Relaxed structures from a DFT study of the etch step (*N)2SiF2 + H2O(g) + H2O(g) → (*N)SiF2(OH) + *NH + H2O(g) (H2O breaking the Si-N back bond, with a second H2O as the proton's relay; once the site has reacted with 1 HF; the site also has a dative bond to *NH2) on β-Si3N4(0001) with 6.0 NH2 and 6.0 NH per nm²

They can include metastable forms, forms that only their symmetry keeps from distorting, and reference structures, such as a clean host or a free molecule. Many lattices were held, and may come from another functional. Learned potentials proposed many of the starting structures, and made any amorphous part.

A slab (2 F, 48 H, 68 N, 2 O and 45 Si atoms), relaxed in r2SCAN+rVV10 with the first 60 atoms held:
165
Lattice="13.1581 0 0 -6.5791 11.3953 0 0 0 27.5" pbc="T T F"
H 10.907 0.976 6
H 6.859 1.361 6
H 1.971 1.461 6
H 4.328 4.775 6
H 0.28 5.159 6
H 8.55 5.26 6
H -2.251 8.573 6
H 6.859 8.958 6
H 1.971 9.058 6
H 4.546 1.866 6.36
H -0.657 2.727 6.36
H 9.269 3.005 6.359
H -2.033 5.664 6.36
H 5.922 6.525 6.36
H 2.689 6.803 6.359
H 4.546 9.463 6.36
H -0.657 10.323 6.36
H -3.89 10.602 6.359
N 8.772 0 7.197
Si 10.487 0.212 7.197
Si 7.731 1.379 7.197
Si 1.52 2.207 7.197
N -0.203 2.392 7.197
N 4.609 2.426 7.197
N 8.752 2.779 7.197
N 2.193 3.798 7.197
Si 3.908 4.011 7.197
Si 1.152 5.177 7.197
Si 8.099 6.006 7.197
N -1.97 6.225 7.197
N 6.376 6.191 7.197
N 2.173 6.577 7.197
N -4.386 7.597 7.197
Si -2.672 7.809 7.197
Si 7.731 8.975 7.197
Si 1.52 9.804 7.197
N -0.203 9.989 7.197
N 4.609 10.023 7.197
N -4.406 10.375 7.197
N 4.386 0 8.649
N 10.985 1.02 8.649
N 1.97 1.372 8.649
N 6.783 1.406 8.649
Si 5.059 1.591 8.649
Si -1.152 2.42 8.649
Si 9.251 3.586 8.649
N -2.193 3.799 8.649
N 4.406 4.818 8.649
N 0.203 5.205 8.649
N 8.549 5.171 8.649
Si -1.52 5.389 8.649
Si 5.427 6.218 8.649
Si 2.672 7.384 8.649
N 4.386 7.597 8.649
N -2.173 8.617 8.649
N 1.97 8.969 8.649
N 6.782 9.003 8.649
Si 5.059 9.188 8.649
Si -1.152 10.017 8.649
Si -3.908 11.183 8.649
Si 10.492 0.192 10.093
Si 7.743 1.372 10.095
Si 1.516 2.195 10.139
N -0.215 2.4 10.086
N 4.625 2.422 10.092
N 8.764 2.781 10.096
N 2.197 3.79 10.124
Si 3.911 4.004 10.099
Si 1.165 5.175 10.096
Si 8.086 6.013 10.098
N -1.952 6.22 10.092
N 6.362 6.193 10.09
N 2.174 6.588 10.094
N -4.385 7.6 10.122
Si -2.665 7.805 10.105
Si 7.74 8.992 10.1
Si 1.498 9.797 10.102
N -0.224 9.987 10.098
N 4.623 10.012 10.096
N -4.402 10.399 10.106
N 2.201 11.382 10.117
N 6.812 1.367 11.541
Si 5.1 1.595 11.543
Si -1.199 2.422 11.488
Si 9.234 3.607 11.548
N 4.383 4.839 11.539
Si -1.493 5.395 11.545
Si 5.412 6.219 11.543
N 6.787 8.989 11.546
N 10.989 1.002 11.554
N 1.911 1.386 11.618
N -2.2 3.811 11.628
N 0.225 5.169 11.556
N 8.528 5.179 11.553
Si 2.663 7.391 11.557
N 4.379 7.605 11.649
N -2.18 8.606 11.559
N 1.941 8.962 11.556
Si 5.077 9.184 11.555
Si -1.181 10.014 11.56
Si -3.928 11.221 11.578
N 4.38 0.019 11.651
N -0.203 2.417 12.947
N 4.74 2.55 12.902
N 8.74 2.722 12.923
N 6.411 6.226 12.932
N -2.015 6.26 12.914
N 2.178 6.503 12.939
N -0.175 10.005 12.946
N 4.567 10.047 12.946
N -4.466 10.315 12.928
Si 10.447 0.206 13.004
Si 7.712 1.363 13.024
Si 3.928 4.039 13.007
Si 1.174 5.126 13.016
Si 8.105 6.011 13.013
Si -2.688 7.829 13.034
Si 7.71 8.94 13.013
Si 1.518 9.795 13.013
N 2.176 11.387 13.142
Si 1.628 2.141 13.242
N 2.223 3.758 13.173
N 8.768 7.589 13.158
H -0.384 3.294 13.478
H -0.712 1.747 13.588
H -2.329 5.628 13.645
H 6.107 6.951 13.588
H 4.115 9.405 13.601
H -0.511 10.682 13.63
H 4.562 1.948 13.693
H 2.899 6.506 13.66
H 9.06 3.166 13.776
H -4 10.605 13.776
F 2.819 1.186 13.94
N 11.113 0.989 14.405
N 0.111 5.029 14.368
H 5.274 5.314 14.393
N 6.716 8.831 14.42
N 2.104 8.981 14.419
N 6.791 1.286 14.473
N 4.36 4.877 14.471
N 8.605 5.166 14.451
H -0.526 5.805 14.494
N -2.193 8.508 14.525
H 1.766 8.046 14.601
H -1.262 8.893 14.591
H 6.038 9.559 14.586
H 6.163 2.002 14.807
H 7.949 4.488 14.821
H 10.606 1.735 14.862
F 1.027 2.091 14.874
H 11.546 0.394 15.099
H -2.847 9.033 15.084
H 7.239 0.819 15.249
H 4.438 4.172 15.206
H 8.879 5.796 15.196
H 0.53 4.759 15.252
H 7.19 8.556 15.27
H 2.101 9.538 15.264
H 3.711 1.601 15.66
H 2.627 4.557 15.896
H 1.752 3.299 15.958
O 4.289 2.142 16.216
O 2.15 3.99 16.521
H 3.655 2.731 16.663

A slab (2 F, 48 H, 68 N, 2 O and 45 Si atoms), relaxed in r2SCAN+rVV10 with the first 60 atoms held:
165
Lattice="13.1581 0 0 -6.5791 11.3953 0 0 0 27.5" pbc="T T F"
H 10.907 0.976 6
H 6.859 1.361 6
H 1.971 1.461 6
H 4.328 4.775 6
H 0.28 5.159 6
H 8.55 5.26 6
H -2.251 8.573 6
H 6.859 8.958 6
H 1.971 9.058 6
H 4.546 1.866 6.36
H -0.657 2.727 6.36
H 9.269 3.005 6.359
H -2.033 5.664 6.36
H 5.922 6.525 6.36
H 2.689 6.803 6.359
H 4.546 9.463 6.36
H -0.657 10.323 6.36
H -3.89 10.602 6.359
N 8.772 0 7.197
Si 10.487 0.212 7.197
Si 7.731 1.379 7.197
Si 1.52 2.207 7.197
N -0.203 2.392 7.197
N 4.609 2.426 7.197
N 8.752 2.779 7.197
N 2.193 3.798 7.197
Si 3.908 4.011 7.197
Si 1.152 5.177 7.197
Si 8.099 6.006 7.197
N -1.97 6.225 7.197
N 6.376 6.191 7.197
N 2.173 6.577 7.197
N -4.386 7.597 7.197
Si -2.672 7.809 7.197
Si 7.731 8.975 7.197
Si 1.52 9.804 7.197
N -0.203 9.989 7.197
N 4.609 10.023 7.197
N -4.406 10.375 7.197
N 4.386 0 8.649
N 10.985 1.02 8.649
N 1.97 1.372 8.649
N 6.783 1.406 8.649
Si 5.059 1.591 8.649
Si -1.152 2.42 8.649
Si 9.251 3.586 8.649
N -2.193 3.799 8.649
N 4.406 4.818 8.649
N 0.203 5.205 8.649
N 8.549 5.171 8.649
Si -1.52 5.389 8.649
Si 5.427 6.218 8.649
Si 2.672 7.384 8.649
N 4.386 7.597 8.649
N -2.173 8.617 8.649
N 1.97 8.969 8.649
N 6.782 9.003 8.649
Si 5.059 9.188 8.649
Si -1.152 10.017 8.649
Si -3.908 11.183 8.649
Si 10.492 0.191 10.096
Si 7.741 1.375 10.096
Si 1.517 2.194 10.139
N -0.215 2.398 10.087
N 4.622 2.415 10.095
N 8.768 2.779 10.094
N 2.196 3.789 10.116
Si 3.911 3.998 10.095
Si 1.166 5.175 10.094
Si 8.088 6.014 10.096
N -1.953 6.217 10.094
N 6.365 6.192 10.089
N 2.173 6.589 10.093
N -4.383 7.601 10.119
Si -2.664 7.803 10.105
Si 7.742 8.994 10.098
Si 1.498 9.8 10.101
N -0.226 9.994 10.1
N 4.62 10.009 10.095
N -4.408 10.406 10.109
N 2.199 11.386 10.121
N 6.806 1.38 11.544
Si -1.195 2.415 11.491
Si 9.245 3.605 11.542
N 4.393 4.825 11.531
N 0.225 5.174 11.55
N 8.545 5.176 11.543
Si 5.417 6.206 11.545
N 6.784 8.984 11.539
Si 5.074 9.171 11.55
N 10.997 0.994 11.562
N 1.905 1.394 11.625
Si 5.088 1.593 11.555
N -2.191 3.807 11.636
Si -1.491 5.397 11.551
Si 2.661 7.395 11.554
N 4.38 7.592 11.647
N -2.176 8.605 11.557
N 1.948 8.97 11.554
Si -1.183 10.017 11.562
Si -3.949 11.222 11.594
N 4.366 0.015 11.67
N 4.706 2.534 12.927
N 8.749 2.721 12.917
N 6.419 6.174 12.928
N -1.991 6.265 12.931
N 2.158 6.532 12.943
N -0.167 10.007 12.94
N 4.567 10.03 12.943
N -4.485 10.304 12.949
Si 10.463 0.192 13.016
Si 7.723 1.359 13.014
N -0.203 2.412 12.959
Si 3.927 4.047 13.001
Si 1.173 5.145 13.007
Si 8.114 5.993 13.006
Si -2.68 7.832 13.032
Si 7.702 8.903 13.004
Si 1.522 9.797 13.015
N 2.227 3.788 13.137
N 8.779 7.57 13.145
Si 1.625 2.183 13.248
N 2.186 11.389 13.154
H -0.391 3.297 13.473
H -0.723 1.753 13.604
H -2.333 5.631 13.65
H 2.918 6.484 13.625
H 6.096 6.859 13.616
H 4.102 9.391 13.593
H 4.419 1.909 13.672
H -3.79 10.354 13.691
H -0.532 10.639 13.65
H 9.164 3.091 13.763
F 2.718 1.186 13.98
N 11.135 0.949 14.426
N 0.138 4.994 14.375
N 4.297 4.957 14.422
N 8.633 5.162 14.448
N 6.698 8.736 14.395
N 2.109 8.987 14.422
N 6.783 1.316 14.458
N -2.272 8.687 14.45
H 5.262 5.178 14.621
H -0.484 5.751 14.617
H 1.794 8.043 14.594
H 5.946 9.387 14.561
H 6.176 2.09 14.684
H -1.318 8.925 14.668
H 8.023 4.418 14.766
H 10.618 1.643 14.947
F 1.039 2.311 14.919
H -5.711 10.869 14.933
H 11.703 0.385 15.051
H 0.529 4.52 15.178
H 3.797 4.659 15.25
H 8.781 5.813 15.212
H 7.252 0.949 15.275
H 7.191 8.508 15.252
H -2.892 8.69 15.252
H 2.108 9.542 15.268
H 0.941 0.787 15.7
O -5.894 11.244 15.811
H -4.877 9.98 16.566
O -4.421 9.123 16.727
H -4.293 9.078 17.678

A slab (2 F, 46 H, 68 N, 1 O and 45 Si atoms), relaxed in r2SCAN+rVV10 with the first 60 atoms held:
162
Lattice="13.1581 0 0 -6.5791 11.3953 0 0 0 27.5" pbc="T T F"
H 10.907 0.976 6
H 6.859 1.361 6
H 1.971 1.461 6
H 4.328 4.775 6
H 0.28 5.159 6
H 8.55 5.26 6
H -2.251 8.573 6
H 6.859 8.958 6
H 1.971 9.058 6
H 4.546 1.866 6.36
H -0.657 2.727 6.36
H 9.269 3.005 6.359
H -2.033 5.664 6.36
H 5.922 6.525 6.36
H 2.689 6.803 6.359
H 4.546 9.463 6.36
H -0.657 10.323 6.36
H -3.89 10.602 6.359
N 8.772 0 7.197
Si 10.487 0.212 7.197
Si 7.731 1.379 7.197
Si 1.52 2.207 7.197
N -0.203 2.392 7.197
N 4.609 2.426 7.197
N 8.752 2.779 7.197
N 2.193 3.798 7.197
Si 3.908 4.011 7.197
Si 1.152 5.177 7.197
Si 8.099 6.006 7.197
N -1.97 6.225 7.197
N 6.376 6.191 7.197
N 2.173 6.577 7.197
N -4.386 7.597 7.197
Si -2.672 7.809 7.197
Si 7.731 8.975 7.197
Si 1.52 9.804 7.197
N -0.203 9.989 7.197
N 4.609 10.023 7.197
N -4.406 10.375 7.197
N 4.386 0 8.649
N 10.985 1.02 8.649
N 1.97 1.372 8.649
N 6.783 1.406 8.649
Si 5.059 1.591 8.649
Si -1.152 2.42 8.649
Si 9.251 3.586 8.649
N -2.193 3.799 8.649
N 4.406 4.818 8.649
N 0.203 5.205 8.649
N 8.549 5.171 8.649
Si -1.52 5.389 8.649
Si 5.427 6.218 8.649
Si 2.672 7.384 8.649
N 4.386 7.597 8.649
N -2.173 8.617 8.649
N 1.97 8.969 8.649
N 6.782 9.003 8.649
Si 5.059 9.188 8.649
Si -1.152 10.017 8.649
Si -3.908 11.183 8.649
N 8.79 0.011 10.15
Si 10.516 0.211 10.121
Si 7.738 1.391 10.103
Si 1.51 2.204 10.095
N -0.218 2.406 10.121
N 4.633 2.424 10.091
N 8.765 2.788 10.096
Si 3.91 3.998 10.111
Si 1.156 5.186 10.11
Si 8.072 5.998 10.101
N -1.963 6.225 10.077
N 6.344 6.157 10.106
N 2.177 6.589 10.087
N 8.764 7.582 10.115
Si -2.677 7.803 10.095
Si 7.737 8.97 10.094
Si 1.517 9.811 10.1
N -0.206 9.987 10.089
N 4.626 10.016 10.097
N -4.383 10.353 10.082
N 2.189 3.793 10.153
N 2.007 1.315 11.454
Si 5.074 1.586 11.548
Si 9.241 3.613 11.546
Si -1.514 5.417 11.535
Si 2.683 7.405 11.534
N -2.185 8.609 11.543
N 1.968 8.978 11.549
N 6.796 8.989 11.542
Si 5.089 9.166 11.544
Si -3.872 11.15 11.533
N 11.047 1.004 11.608
N 6.799 1.432 11.562
Si -1.157 2.452 11.578
N -2.202 3.825 11.611
N 4.351 4.784 11.595
N 0.207 5.225 11.565
N 8.517 5.172 11.553
Si 5.395 6.173 11.573
N 4.396 7.587 11.629
Si -1.151 9.991 11.551
N -2.159 11.387 11.63
H 2.4 1.966 12.125
N 4.456 2.431 12.906
N 8.763 2.721 12.925
N -2.059 6.275 12.894
N 2.215 6.523 12.9
N -0.145 9.994 12.933
N 4.571 10.018 12.934
N -4.353 10.283 12.922
Si 10.477 0.179 13.04
Si 7.728 1.365 13.02
Si 8.107 6.011 13.013
N 6.407 6.186 12.951
Si -2.71 7.847 13.024
Si 7.726 8.965 13.007
Si 1.545 9.792 13.019
Si 3.796 4.008 13.072
Si 1.113 5.248 13.058
N 8.75 7.597 13.138
N 8.771 -0.001 13.176
N -0.364 2.675 13.21
N 2.062 3.814 13.344
H -0.686 3.615 13.47
H -2.386 5.648 13.625
H 2.932 6.518 13.624
H 6.069 6.862 13.637
H 4.156 9.375 13.611
H -0.506 10.642 13.632
H 4.197 1.804 13.661
H 9.304 2.984 13.739
H -4.399 10.897 13.727
H -1.002 2.086 13.799
F 1.068 0.935 14.145
Si 1.313 2.542 14.29
N 6.727 1.33 14.422
N 8.661 5.185 14.438
N 0.136 5.462 14.434
N 6.75 8.921 14.426
N 2.115 8.968 14.423
N 11.045 0.917 14.504
N 4.322 4.89 14.454
H 5.309 5.091 14.54
H -0.567 6.181 14.475
N -2.182 8.499 14.524
H 6.064 2.076 14.581
H 1.773 8.034 14.61
H -1.199 8.742 14.553
H 6.068 9.65 14.567
H 8.118 4.386 14.74
H -2.715 9.292 14.861
H 11.853 0.526 14.971
F 2.736 2.209 15.139
H 10.385 1.278 15.176
H 0.183 4.861 15.243
H 8.817 5.813 15.218
H 7.153 1.015 15.282
H 3.922 4.564 15.324
H 7.257 8.71 15.276
H 2.14 9.527 15.265
O 0.437 2.981 15.645
H 0.972 2.844 16.432

A slab (2 F, 46 H, 68 N, 1 O and 45 Si atoms), relaxed in r2SCAN+rVV10 with the first 60 atoms held:
162
Lattice="13.1581 0 0 -6.5791 11.3953 0 0 0 27.5" pbc="T T F"
H 10.907 0.976 6
H 6.859 1.361 6
H 1.971 1.461 6
H 4.328 4.775 6
H 0.28 5.159 6
H 8.55 5.26 6
H -2.251 8.573 6
H 6.859 8.958 6
H 1.971 9.058 6
H 4.546 1.866 6.36
H -0.657 2.727 6.36
H 9.269 3.005 6.359
H -2.033 5.664 6.36
H 5.922 6.525 6.36
H 2.689 6.803 6.359
H 4.546 9.463 6.36
H -0.657 10.323 6.36
H -3.89 10.602 6.359
N 8.772 0 7.197
Si 10.487 0.212 7.197
Si 7.731 1.379 7.197
Si 1.52 2.207 7.197
N -0.203 2.392 7.197
N 4.609 2.426 7.197
N 8.752 2.779 7.197
N 2.193 3.798 7.197
Si 3.908 4.011 7.197
Si 1.152 5.177 7.197
Si 8.099 6.006 7.197
N -1.97 6.225 7.197
N 6.376 6.191 7.197
N 2.173 6.577 7.197
N -4.386 7.597 7.197
Si -2.672 7.809 7.197
Si 7.731 8.975 7.197
Si 1.52 9.804 7.197
N -0.203 9.989 7.197
N 4.609 10.023 7.197
N -4.406 10.375 7.197
N 4.386 0 8.649
N 10.985 1.02 8.649
N 1.97 1.372 8.649
N 6.783 1.406 8.649
Si 5.059 1.591 8.649
Si -1.152 2.42 8.649
Si 9.251 3.586 8.649
N -2.193 3.799 8.649
N 4.406 4.818 8.649
N 0.203 5.205 8.649
N 8.549 5.171 8.649
Si -1.52 5.389 8.649
Si 5.427 6.218 8.649
Si 2.672 7.384 8.649
N 4.386 7.597 8.649
N -2.173 8.617 8.649
N 1.97 8.969 8.649
N 6.782 9.003 8.649
Si 5.059 9.188 8.649
Si -1.152 10.017 8.649
Si -3.908 11.183 8.649
N 8.773 -0.001 10.131
Si 10.492 0.2 10.102
Si 7.741 1.39 10.1
Si 1.505 2.216 10.091
N -0.221 2.402 10.096
N 4.637 2.425 10.095
N 8.762 2.793 10.097
Si 3.919 4.001 10.112
Si 1.16 5.186 10.11
Si 8.083 6.006 10.097
N -1.937 6.22 10.092
N 6.356 6.184 10.091
N 2.175 6.593 10.098
N -4.382 7.591 10.123
Si -2.661 7.799 10.104
Si 7.74 8.978 10.099
Si 1.507 9.804 10.102
N -0.215 9.989 10.094
N 4.617 10.011 10.094
N -4.388 10.372 10.096
N 2.2 3.802 10.164
N 2.015 1.354 11.457
Si 5.082 1.588 11.549
Si -1.175 2.423 11.547
N 8.532 5.181 11.548
N 6.794 9 11.546
Si -3.891 11.187 11.546
N 10.984 1.007 11.559
N 6.803 1.424 11.558
Si 9.244 3.614 11.553
N -2.197 3.812 11.647
N 4.396 4.809 11.578
N 0.237 5.18 11.578
Si -1.493 5.392 11.554
Si 5.416 6.218 11.552
Si 2.659 7.396 11.562
N 4.377 7.599 11.65
N -2.172 8.615 11.551
N 1.951 8.972 11.56
Si 5.079 9.182 11.55
Si -1.154 10.004 11.558
N 4.407 0 11.659
H 2.26 1.988 12.212
N 4.552 2.463 12.922
N 8.75 2.739 12.939
N -2.049 6.271 12.896
N 6.451 6.264 12.903
N 2.174 6.505 12.948
N -0.146 10.02 12.942
N 4.579 10.053 12.934
N -4.456 10.37 12.933
Si 10.478 0.219 13.02
Si 7.728 1.372 13.018
N -0.215 2.468 12.969
Si 8.138 6.042 13
Si -2.682 7.85 13.031
Si 7.715 8.984 13.021
Si 1.547 9.809 13.022
H 0.381 1.651 13.059
Si 3.982 4.069 13.088
Si 1.144 5.142 13.069
N 8.773 0.009 13.18
N -4.385 7.634 13.16
N 2.28 3.878 13.534
H -2.458 5.664 13.605
H 2.947 6.469 13.616
H 6.105 6.935 13.589
H 4.18 9.42 13.629
H -0.491 10.705 13.614
H 4.386 1.836 13.702
H 9.477 2.756 13.651
H -0.833 2.509 13.773
H -4.166 10.799 13.801
N 6.734 1.315 14.435
H -0.752 4.775 14.365
N 4.57 4.984 14.419
H 5.554 5.21 14.435
N 8.69 5.216 14.413
N 6.737 8.903 14.438
N 2.121 8.986 14.426
N 10.927 1.053 14.482
F 1.812 1.32 14.546
N 0.097 5.324 14.464
H -0.238 6.281 14.544
N -2.15 8.529 14.514
H -1.219 8.924 14.513
H 8.332 4.292 14.607
H 1.836 8.028 14.573
H 6.078 9.645 14.619
H 6.17 2.123 14.663
H 11.871 0.945 14.832
Si 2.022 2.871 14.886
H -2.785 9.147 14.999
H 10.284 0.873 15.244
H 8.743 5.784 15.249
H 7.208 0.973 15.261
H 4.244 4.683 15.326
H 7.222 8.618 15.279
H 2.072 9.519 15.284
F 3.408 2.733 15.691
H 0.55 4.218 15.654
O 0.875 3.304 15.915

A slab (2 F, 46 H, 68 N, 1 O and 45 Si atoms), relaxed in r2SCAN+rVV10 with the first 60 atoms held:
162
Lattice="13.1581 0 0 -6.5791 11.3953 0 0 0 27.5" pbc="T T F"
H 10.907 0.976 6
H 6.859 1.361 6
H 1.971 1.461 6
H 4.328 4.775 6
H 0.28 5.159 6
H 8.55 5.26 6
H -2.251 8.573 6
H 6.859 8.958 6
H 1.971 9.058 6
H 4.546 1.866 6.36
H -0.657 2.727 6.36
H 9.268 3.005 6.359
H -2.033 5.664 6.36
H 5.922 6.525 6.36
H 2.69 6.803 6.359
H 4.546 9.463 6.36
H -0.657 10.323 6.36
H -3.89 10.602 6.359
N 8.772 0 7.197
Si 10.487 0.212 7.197
Si 7.731 1.378 7.197
Si 1.52 2.207 7.197
N -0.203 2.392 7.197
N 4.609 2.426 7.197
N 8.752 2.779 7.197
N 2.193 3.798 7.197
Si 3.908 4.011 7.197
Si 1.152 5.177 7.197
Si 8.099 6.006 7.197
N -1.97 6.225 7.197
N 6.376 6.19 7.197
N 2.173 6.577 7.197
N -4.386 7.597 7.197
Si -2.672 7.809 7.197
Si 7.731 8.975 7.197
Si 1.52 9.804 7.197
N -0.203 9.989 7.197
N 4.609 10.023 7.197
N -4.406 10.375 7.197
N 4.386 0 8.649
N 10.985 1.02 8.649
N 1.97 1.372 8.649
N 6.782 1.406 8.649
Si 5.059 1.591 8.649
Si -1.152 2.42 8.649
Si 9.251 3.586 8.649
N -2.193 3.798 8.649
N 4.406 4.818 8.649
N 0.203 5.205 8.649
N 8.549 5.171 8.649
Si -1.52 5.39 8.649
Si 5.427 6.218 8.649
Si 2.672 7.384 8.649
N 4.386 7.597 8.649
N -2.173 8.617 8.649
N 1.97 8.969 8.649
N 6.782 9.003 8.649
Si 5.059 9.188 8.649
Si -1.152 10.017 8.649
Si -3.908 11.183 8.649
Si 10.515 0.211 10.122
Si 7.734 1.39 10.104
Si 1.499 2.204 10.106
N -0.229 2.425 10.127
N 4.608 2.411 10.092
N 8.751 2.793 10.092
N 2.183 3.792 10.146
Si 3.902 3.997 10.112
Si 1.154 5.186 10.111
Si 8.065 5.995 10.104
N -1.962 6.232 10.074
N 6.341 6.164 10.106
N 2.177 6.588 10.088
N 8.763 7.576 10.133
Si -2.679 7.806 10.093
Si 7.745 8.97 10.093
Si 1.52 9.81 10.101
N -0.204 9.987 10.086
N 4.628 10.017 10.097
N -4.337 10.314 10.063
N 8.789 0.011 10.151
N 1.904 1.245 11.454
Si 9.216 3.619 11.544
Si -1.519 5.417 11.527
Si 2.684 7.403 11.537
N -2.172 8.605 11.548
Si 5.09 9.17 11.545
Si -1.142 9.996 11.545
Si -3.866 11.14 11.514
N 11.042 1.009 11.607
N 6.792 1.434 11.561
Si 5.064 1.593 11.556
Si -1.196 2.477 11.568
N 10.922 3.843 11.579
N 4.352 4.779 11.593
N 0.202 5.23 11.566
N 8.493 5.175 11.563
Si 5.388 6.169 11.572
N 4.399 7.59 11.622
N 1.963 8.974 11.551
N 6.812 9.039 11.555
N -2.166 11.385 11.623
H 1.199 1.249 12.186
N 4.484 2.429 12.92
N 8.765 2.72 12.928
N 6.402 6.217 12.947
N -2.073 6.255 12.895
N 2.224 6.514 12.904
N -0.145 10.009 12.932
N 4.559 10.016 12.925
N -4.342 10.313 12.946
Si 10.483 0.183 13.046
Si 7.724 1.364 13.021
Si 8.094 6.016 13.025
Si -2.698 7.828 13.005
Si 7.728 8.97 13.024
Si 1.548 9.798 13.02
Si 3.785 3.984 13.064
Si 1.122 5.231 13.055
N 8.775 0.003 13.185
N -0.406 2.738 13.17
N 8.76 7.603 13.184
H -0.668 3.697 13.429
N 2.059 3.806 13.351
H 4.12 1.789 13.619
H -2.434 5.622 13.607
H 2.967 6.468 13.603
H 6.043 6.871 13.642
H 4.158 9.377 13.613
H -3.546 10.187 13.578
H -0.487 10.693 13.608
H 9.453 2.811 13.668
H -1.038 2.196 13.788
H 1.5 0.173 13.931
O 0.852 0.895 14.086
Si 1.343 2.473 14.249
N 6.713 1.31 14.412
N 4.311 4.889 14.44
N 8.652 5.177 14.433
N 0.089 5.416 14.406
N -2.231 8.715 14.409
N 6.73 8.931 14.426
N 2.108 8.962 14.419
N 11.024 0.939 14.506
H 6.004 2.02 14.536
H 5.305 5.053 14.536
H -0.535 6.204 14.465
H -1.254 8.938 14.536
H 6.075 9.691 14.549
H 8.243 4.268 14.609
H 1.807 8.007 14.561
H 11.944 0.681 14.852
F 2.759 2.079 15.037
H 7.142 1.042 15.287
H 10.361 1.017 15.263
H 3.906 4.558 15.307
H 0.338 5.01 15.294
H 8.627 5.741 15.274
H -2.673 8.436 15.275
H 7.237 8.754 15.284
H 2.09 9.492 15.28
F 0.559 3.001 15.563

A slab (2 F, 46 H, 68 N, 1 O and 45 Si atoms), relaxed in r2SCAN+rVV10 with the first 60 atoms held:
162
Lattice="13.1581 0 0 -6.5791 11.3953 0 0 0 27.5" pbc="T T F"
H 10.907 0.976 6
H 6.859 1.361 6
H 1.971 1.461 6
H 4.328 4.775 6
H 0.28 5.159 6
H 8.55 5.26 6
H -2.251 8.573 6
H 6.859 8.958 6
H 1.971 9.058 6
H 4.546 1.866 6.36
H -0.657 2.727 6.36
H 9.269 3.005 6.359
H -2.033 5.664 6.36
H 5.922 6.525 6.36
H 2.689 6.803 6.359
H 4.546 9.463 6.36
H -0.657 10.323 6.36
H -3.89 10.602 6.359
N 8.772 0 7.197
Si 10.487 0.212 7.197
Si 7.731 1.379 7.197
Si 1.52 2.207 7.197
N -0.203 2.392 7.197
N 4.609 2.426 7.197
N 8.752 2.779 7.197
N 2.193 3.798 7.197
Si 3.908 4.011 7.197
Si 1.152 5.177 7.197
Si 8.099 6.006 7.197
N -1.97 6.225 7.197
N 6.376 6.191 7.197
N 2.173 6.577 7.197
N -4.386 7.597 7.197
Si -2.672 7.809 7.197
Si 7.731 8.975 7.197
Si 1.52 9.804 7.197
N -0.203 9.989 7.197
N 4.609 10.023 7.197
N -4.406 10.375 7.197
N 4.386 0 8.649
N 10.985 1.02 8.649
N 1.97 1.372 8.649
N 6.783 1.406 8.649
Si 5.059 1.591 8.649
Si -1.152 2.42 8.649
Si 9.251 3.586 8.649
N -2.193 3.799 8.649
N 4.406 4.818 8.649
N 0.203 5.205 8.649
N 8.549 5.171 8.649
Si -1.52 5.389 8.649
Si 5.427 6.218 8.649
Si 2.672 7.384 8.649
N 4.386 7.597 8.649
N -2.173 8.617 8.649
N 1.97 8.969 8.649
N 6.782 9.003 8.649
Si 5.059 9.188 8.649
Si -1.152 10.017 8.649
Si -3.908 11.183 8.649
N 8.767 0.002 10.128
Si 10.487 0.2 10.098
Si 7.735 1.394 10.103
Si 1.504 2.214 10.092
N -0.221 2.405 10.091
N 4.631 2.422 10.094
N 8.761 2.794 10.096
Si 3.917 4 10.116
Si 1.159 5.191 10.119
Si 8.086 6.003 10.099
N -1.938 6.213 10.1
N 6.36 6.179 10.09
N 2.178 6.594 10.095
N -4.38 7.588 10.13
Si -2.658 7.795 10.104
Si 7.745 8.98 10.098
Si 1.505 9.807 10.098
N -0.217 9.986 10.093
N 4.619 10.015 10.09
N -4.38 10.367 10.087
N 2.195 3.804 10.175
N 2.003 1.333 11.447
Si -1.171 2.405 11.543
Si 5.419 6.218 11.549
Si 2.685 7.416 11.54
Si 5.093 9.196 11.549
Si -3.894 11.174 11.547
N 10.976 1.003 11.551
N 6.791 1.431 11.558
Si 5.067 1.583 11.551
Si 9.249 3.605 11.555
N -2.188 3.801 11.649
N 4.402 4.805 11.584
N 0.238 5.212 11.608
N 8.538 5.176 11.552
Si -1.496 5.382 11.564
N 4.399 7.611 11.627
N -2.157 8.596 11.557
N 1.958 8.979 11.552
N 6.807 9.021 11.551
Si -1.15 9.999 11.561
N -2.175 11.384 11.66
H 2.17 1.941 12.24
N -0.193 2.41 12.942
N 4.506 2.449 12.922
N 8.755 2.729 12.938
N -2.057 6.242 12.931
N 6.448 6.269 12.901
N 2.245 6.523 12.921
N -0.143 10.004 12.942
N 4.58 10.062 12.93
N -4.426 10.352 12.94
Si 10.475 0.226 13.02
Si 7.72 1.369 13.018
Si 8.129 6.031 13.003
Si -2.682 7.841 13.025
Si 7.727 8.982 13.026
Si 1.55 9.809 13.018
H 0.315 1.548 13.109
Si 3.97 4.067 13.096
Si 1.171 5.208 13.081
N 8.768 0.008 13.176
N -4.38 7.617 13.181
H 4.225 1.799 13.648
H 9.504 2.699 13.628
N 2.267 3.932 13.572
H -2.542 5.614 13.579
H 3.025 6.48 13.578
H 6.103 6.939 13.59
H 4.196 9.428 13.631
H -0.498 10.67 13.628
H -3.781 10.448 13.719
H -0.732 2.659 13.761
H -0.691 5.986 14.226
N 6.715 1.311 14.423
N 4.595 4.951 14.43
H 5.582 5.159 14.443
N 8.671 5.188 14.411
N -2.21 8.708 14.435
N 6.724 8.887 14.431
N 2.133 8.98 14.415
N 10.878 1.083 14.474
F 2.05 1.357 14.515
H 8.36 4.235 14.541
N 0.133 5.433 14.474
H 1.861 8.015 14.537
H 6.099 2.092 14.604
H -1.23 8.904 14.577
H 6.092 9.658 14.596
H 11.829 1.13 14.816
Si 1.921 2.904 14.887
H 10.263 0.848 15.243
H 0.638 5.921 15.21
H 7.187 1.025 15.271
H 0.111 3.972 15.323
H 4.257 4.649 15.334
H 8.623 5.717 15.271
H -2.664 8.418 15.291
H 7.234 8.657 15.275
H 2.082 9.498 15.282
O 0.538 3.129 15.672
F 3.12 3.012 15.952
